Within LDA, Hg₆SSe₃Te₂ (P3m1) is found to have a formation energy of -0.2 eV per atom.

Within PW91, KLiBi₂O₆ (R3) (remark: doubtful: it includes the strain energy of another functional's geometry) is found to have a formation energy of -1.2 eV per atom.

NbVO4 (I41md) was studied in GGA-PBEsol, where its formation energy equals -2.6 eV per atom.

Within PET-OMat-S (machine-learned potential), VW₄Ge₃Si₇ (Cm) is found to have a formation energy of -0.2 eV per atom.

Within r²SCAN, PbGeO2 (P4/nmm) (remark: doubtful: it includes the strain energy of another functional's geometry) is found to have a formation energy of -1.1 eV per atom.

Within PBE+U, KVOF₃ (C2/m) is found to have a formation energy of -3.0 eV per atom.

Within PET-OMAD-S (machine-learned potential), KCsClI (P4/mmm) is found to have a formation energy of -1.7 eV per atom.

Bi₂FeAlO₆ (R3) was studied in vdW-DF-C09 (remark: doubtful: it includes the strain energy of another functional's geometry), where its formation energy equals -1.8 eV per atom.